Computed values

We ran DFT-r2SCAN on CoPdNi4 in Cm and found that its lattice constant a is 10.90 Å, its unit cell dimension b is 2.546 Å and its lattice parameter c is 5.062 Å. When a (010) slab of beryllium zinc sulfide (BeZnS2) in Pmn2_1, orthorhombic (film 7.2 angstroms in thickness) is calculated with HLE17, the calculated energy gap is 4.15 eV. We ran GW (G0W0@HSE06) on P_O (site 2 of 2) in fergusonite lanthanum niobate in C2/c, monoclinic (substitution level 1/16) and found that its calculated energy separation between the highest filled and lowest empty states is 2.112 eV. When MgScNi intermetallic in Cmcm, orthorhombic is calculated with r²SCAN+rVV10, the D(E) averaged from about 0.2 eV below to about 0.2 eV above EF is 0.605 states/eV per atom. When a (11-20) slab of lanthanum gallium telluride (La2GaTe) in R-3m, rhombohedral (film 10.8 angstroms in thickness) is calculated with DFT-PBEsol, the surface energy is 0.93 J m⁻². When Se substituting for S in 1T-NbS2 in P-3m1 (5.56% Se) is calculated with optPBE-vdW, the D(E) averaged from about 0.4 eV below to about 0.4 eV above EF is 0.501 states/eV per atom. When a (10-10) slab of MgNi intermetallic in P6_3/mmc, hexagonal (film 12.9 angstroms in thickness) is calculated with MGGAC, the calculated energy gap is 0.00 eV. We ran DFT-PBEsol on Ga_Si (site 2 of 3) in silicon carbide (SiC) in C2, monoclinic (substitution level 1/15) and found that its D(E) averaged from about 0.4 eV below to about 0.4 eV above EF is 0.175 states/eV per atom. When Ge_Si in lanthanum indium silicide (La2InSi2) in P4/mbm, tetragonal (substitution level 1/12) is calculated with DFT-PBEsol, the D(E) averaged from about 0.4 eV below to about 0.4 eV above EF is 0.468 states/eV per atom. When neutral Rh_Au (5-fold site) in Ca2RhAu3Ga4 intermetallic in P-4m2, tetragonal (supercell size: 30 atoms, reference: pure elements) is calculated with PET-OMat-S (machine-learned potential), the defect formation energy is -0.20 eV. When Nb_Zr in hexagonal zirconium monophosphide (substitution level 1/16) is calculated with DFT-r2SCAN, the lattice constant a is 3.702 Å, the lattice parameter c is 12.50 Å, the mean distance between the dopant and its 6 nearest neighbours is 2.610 Å and the volume change per atom is -0.895 %. When Zn_Ga in niobium gallium carbide (Nb3GaC2) in P6_3/mmc, hexagonal (substitution level 1/8) is calculated with DFT-HSE06 (remark: doubtful: the cell isn't fully relaxed), the substitutional energy is 0.66 eV. When Co4Cu intermetallic in R-3m, rhombohedral is calculated with DFT-r2SCAN, the B0 is 201 GPa. We ran DFT-HSE06 on Sc2Ag2Cr3WO16 in P-4m2, tetragonal and found that its cell volume per atom is 12.9 Å³ per atom. When Bi_Mo (site 2 of 2) in zirconium molybdenum rhenium sulfide (ZrMo2ReS8) in Pmm2, orthorhombic (substitution level 1/4) is calculated with vdW-DF-cx, the D(E) averaged from about 0.4 eV below to about 0.4 eV above EF is 0.399 states/eV per atom. When a (101) slab of Ca5PdAg4 intermetallic in P4/mmm, tetragonal (film 7.1 angstroms in thickness) is calculated with DFT-r2SCAN, the workfunction is 3.24 eV. When CoNi5Cu4 in P4/mmm is calculated with DFT-PBEsol (remark: without LO-TO splitting), the top zone-centre optical mode is 298 cm-1. We ran SevenNet-0 (machine-learned potential) on Fe3Ga2SiGe3 in Cmcm, orthorhombic and found that its ΔHf is -0.18 eV per atom. We ran PBEsol+D3 on a (100) slab of Al3B2As5 in Imm2, orthorhombic (film 7.4 angstroms in thickness) (remark: doubtful: it includes the strain energy of another functional's geometry) and found that its surface energy is 1.01 J m⁻². When a slab model of the (100) surface of Pt2Pd3Zn2 intermetallic (thickness t ≈ 13 Å (ordered-cell indices)) is calculated with DFT-HSE06, the workfunction is 4.76 eV. When C_N (next to 3 Hf and 3 Zr) in hafnium zirconium nitride (Hf3Zr5N8) in R-3m, rhombohedral (substitution level 1/16) is calculated with PET-MAD-S 1.6 (machine-learned potential), the substitutional energy is 1.24 eV. We ran DFT-r2SCAN on Sc2Se2Te in Immm, orthorhombic and found that its calculated largest gap near EF is 1.018 eV and its calculated energy separation between the highest filled and lowest empty states is 1.018 eV. When zinc nickel oxide (Zn3NiO4) in Cmmm, orthorhombic is calculated with DFT (LDA) (remark: not the ground state), the magnetic moment per atom is 0.25 Bohr magnetons per atom. When Sb_Se (site 4 of 5) in HfPt3Se5Te3 in P3m1, trigonal (substitution level 1/15) is calculated with DFT-r2SCAN (remark: doubtful: it includes the strain energy of another functional's geometry), the substitutional energy is 0.08 eV.